Simulation summary

tetragonal YNiSi [I4<sub>1</sub>md] by DFT-r2SCAN => real part ε<sub>1</sub> of the complex permittivity for 633 nm light -7.6, imaginary part of the relative permittivity at 633 nm 13
trigonal SrGa<sub>2</sub>Ge<sub>2</sub> [P-3m1] by DFT-r2SCAN => real part ε<sub>1</sub> of the complex permittivity for 633 nm light 14, imaginary part of the relative permittivity at 633 nm 17
tetragonal MgCo<sub>2</sub>Ga [P4/mmm] by DFT-r2SCAN => real part ε<sub>1</sub> of the complex permittivity for 633 nm light 2.1, imaginary part of the relative permittivity at 633 nm 19
tetragonal Ca<sub>2</sub>Pd<sub>4</sub>AuSn<sub>3</sub> [P-4m2] by DFT-r2SCAN => real part ε<sub>1</sub> of the complex permittivity for 633 nm light -11, imaginary part of the relative permittivity at 633 nm 9.2
cubic Sc<sub>6</sub>Al<sub>2</sub>ON [Fm-3m] by DFT-r2SCAN => real part ε<sub>1</sub> of the complex permittivity for 633 nm light 6.0, imaginary part of the relative permittivity at 633 nm 28
monoclinic Mg<sub>8</sub>RhGa<sub>2</sub> [C2/m] by DFT-r2SCAN => real part ε<sub>1</sub> of the complex permittivity for 633 nm light -12, imaginary part of the relative permittivity at 633 nm 28
cubic HfTcCoSn [F-43m] by DFT-r2SCAN => real part ε<sub>1</sub> of the complex permittivity for 633 nm light 10, imaginary part of the relative permittivity at 633 nm 25
tetragonal CaPd<sub>7</sub>Ge<sub>2</sub> [I4/mmm] by DFT-r2SCAN => real part ε<sub>1</sub> of the complex permittivity for 633 nm light -4.0, imaginary part of the relative permittivity at 633 nm 23